Simulation summary

formula	case	functional	remark	result
fluorinated monoclinic HfO2(001), with 7.6 bridging F per nm², then modified (added HF: 0.9 per nm²)	recoil ejection of HfF from the surface, collective outward surface-normal kick of HfF, 4 Hf-O and 2 Hf-F substrate bonds, Hf 1.74 Å below the highest atom, 1.06 nm² cell, 0 K	r²SCAN	not checked against measurements	unrelaxed removal energy of neutral HfF (all atoms fixed) 20.76 eV
initially clean Mo(110) surface with H at a coverage of 7.2 × 10¹⁴ cm⁻²	recoil ejection of MoH from the surface, MoH incl. shared ligands, outward surface-normal kick, 10 Mo-Mo, 1 Mo-H, 2 H-Mo surface bonds, Mo 1.11 Å below the top atom, 0.84 nm² cell, 0 K	PBEsol on r²SCAN geometries	the same calculation in r2SCAN missed its lab check on differences between elements' cohesive energies	unrelaxed removal energy of neutral MoH (all atoms fixed) 10.29 eV